Simulation summary

compound & symmetry & system & method & remark & A_iso(¹⁸³W) [MHz] \\
\hline
monoclinic hafnium oxide & P21/c & O-site S paired with Hf-site W (S_O–W_Hf), charge -1, spin 3/2, on the O site with 3 Hf at a mean 2.08 Å, about C1 symmetry, nucleus: W with 5 O at 2.02 to 2.20 Å and 1 S at 2.29 Å, part of the defect and with the most spin & PBEsol on HSE06 geometries & transition-metal guests' couplings missed their lab check; much of the isotropic part may be the PAW potential's error; the PAW potential made test molecules' isotropic parts too large; the orbital term is left out, and may be large; the isotropic part lacks core polarization & -72.4 \\
ordered Hf0.5Zr0.5O2 & Pc & Hf-site Mg paired with Hf-site W (Mg_Hf–W_Hf), polar orthorhombic phase, Hf and Zr in alternate (001) planes, charge -1, spin 1/2, about C1 symmetry, nucleus: W with 7 O at 1.92 to 2.27 Å, part of the defect and with the most spin & HSE06 & transition-metal guests' couplings missed their lab check; much of the isotropic part may be the PAW potential's error; the PAW potential made test molecules' isotropic parts too large; the orbital term is left out, and may be large; the isotropic part lacks core polarization; in a test radical the isotropic part was over 25% off the all-electron value & -179 \\